DFT results

Within hybrid DFT (HSE06), a Ga atom (bonded to 3 N at 1.96 to 2.09 Å and 1 Ga at 2.65 Å; 1.8 Å from the defect's centre; 6.2 Å into the GaN from the interface at the Ga face (0001) of GaN) at an N vacancy (charge -1; 6.0 Å into the GaN from the interface at the N face (000-1) of GaN) in a stack of Si3N4 on polar GaN surfaces (remark: one small model of the interface) is found to have an intrinsic-atomic-orbital (IAO) charge of Ga (ground state) of 0.56 e.